Simulation summary

With HSE06, we obtain for orthorhombic W₂Ru₅Cu [Amm2, orthorhombic] a calculated energy band gap of 0.00 eV.

With HSE06, we obtain for rhombohedral Ca₂PtNiO₆ [R3̄, rhombohedral] a calculated direct band gap of 1.327 eV.